Calculated properties

polar orthorhombic (Pca21) HfO2 ((011) film at +3% biaxial strain) was studied in r2SCAN+rVV10, where its Hf effective coordination number equals 6.5, its mean bond length of hafnium atoms equals 2.141 angstrom, its O effective coordination number equals 3.3 and its mean bond length of oxygen atoms equals 2.142 angstrom.
Within r2SCAN+rVV10, polar orthorhombic (Pca21) Hf0.5Zr0.5O2 ((111) film at +2% biaxial strain, one quasi-random Hf16Zr16O64 cell) is found to have a Hf effective coordination number of 6.7, a mean bond length of hafnium atoms of 2.143 angstrom, a Zr effective coordination number of 6.6, a mean bond length of zirconium atoms of 2.154 angstrom, an O effective coordination number of 3.4 and a mean bond length of oxygen atoms of 2.148 angstrom.
Within r2SCAN+rVV10, the perovskite compound SrHfO3 ((111) film at -2% biaxial strain, space group P21/c) (remark: not checked against measurements) is found to have an effective coordination number (ECoN) of Hf of 6, a maximum deviation of hafnium from its ideal crystallographic position of 0.00 angstrom and a maximum deviation of oxygen from its ideal crystallographic position of 0.44 angstrom.